Crystal & System & Functional & Remark & Position of the +6/+4 defect level above the bixbyite In2O3 valence band maximum [eV] \\
\hline
near-interfacial O-site C in a heterostructure of amorphous Al2O3 on bixbyite-phase In2O3(001) & 0.4 Å into the amorphous Al2O3 from interface 1 & TASK & one site in one model; the defect moves or rebonds away from this site; includes a wider rearrangement of the stack; the same calculation in HSE06 missed its lab check & 0.87 \\